Simulation summary

Crystal & Space group & Case & experimental value & Theory & Energy of formation [eV per atom] \\
\hline
ZnAu2Br3Cl & Ima2 & - & - & r2SCAN+rVV10 & -0.5 \\
In1 Pb1 Sb1 Se3 & P3m1 & - & - & r2SCAN+rVV10 & -0.4 \\
Cu2AlBS4 & I-4 & - & - & DFT-r2SCAN & -0.7 \\
Ba2 O6 Tl1 V1 & Fm$\bar{3}$m & - & - & DFT-r2SCAN & -2.4 \\
Ba3 Br2 Ca1 P2 & Cm & - & - & r2SCAN+rVV10 & -1.8 \\
O5 Ta2 & I4/mmm & - & O5 Ta2 (phase not stated): formation enthalpy -2031.8 kJ/mol & DFT-r2SCAN & -3.1 \\
Na2CO3 & C2 & - & Na2CO3 (α): formation enthalpy -1130.7 kJ/mol (298 K) & DFT-r2SCAN & -1.9 \\
In1 Pt5 Si1 & P4/mmm & - & - & DFT-r2SCAN & -0.6 \\
Ag1 P1 Te2 & R$\bar{3}$m & - & - & r2SCAN+rVV10 & 0.1 \\
RbZn4N3 & R-3m & - & - & DFT-r2SCAN & 0.0 \\
As1 Li1 O7 P2 & P2$_1$ & - & - & DFT-PBEsol & -2.0 \\
Ge1 Mg1 Sc1 & Pnma & - & - & DFT-PBE & -0.6 \\
Li4Tl & I4/m & - & - & DFT-r2SCAN & -0.2 \\
Ca1 K2 O4 Ti1 & I$\bar{4}$ & - & - & DFT-r2SCAN & -2.7 \\
Hg1 Mo1 O4 & I4$_1$/a & - & - & DFT-r2SCAN & -1.5 \\
F1 S1 Y1 & Pnma & - & - & DFT-r2SCAN & -3.3 \\
Ga1 P1 Si1 & Cm & - & - & DFT-HSE06 & -0.2 \\
As1 Na1 Rb2 & P6$_3$/mmc & - & - & r2SCAN+rVV10 & -0.5 \\
Ag3 K3 Sb2 & R$\bar{3}$m & - & - & r2SCAN+rVV10 & -0.4 \\
Ca1 O4 W1 & I4$_1$/a & - & formation enthalpy -1684 kJ/mol (scheelite, 298 K) & DFT-r2SCAN & -2.9 \\
AgZn4Te4Br & R3m & - & - & r2SCAN+rVV10 & -0.5 \\
Ir4 Li1 Re1 Zn2 & P$\bar{6}$m2 & spin-unpolarized & - & DFT-r2SCAN & -0.2 \\
NbGaGe & Fdd2 & - & - & DFT-r2SCAN & -0.3 \\
Au1 Li1 Na2 Te2 & Pmc2$_1$ & - & - & r2SCAN+rVV10 & -0.8 \\
Au1 Ga2 Mg6 & P$\bar{6}$2m & - & - & DFT-PBEsol & -0.3 \\
Tm2Cd6Zn & P-1 & - & - & DFT-r2SCAN & -0.3 \\
Ge1 Pt1 S1 & Pca2$_1$ & - & - & DFT-r2SCAN & -0.7 \\
B1 F2 I1 O2 & Cc & - & - & r2SCAN+D4 & -1.8 \\
O2 Re1 & P4/mmm & - & O2 Re1 (phase not stated): formation enthalpy -423 kJ/mol (298 K) & DFT-r2SCAN & -1.1 \\
half-Heusler HfPtSn & - & - & - & DFT-r2SCAN & -1.1 \\
Au1 O3 V1 & C2/m & - & - & r2SCAN+rVV10 & -1.7 \\
Bi1 Cl1 Pb2 & R$\bar{3}$m & - & - & r2SCAN+rVV10 & -0.5 \\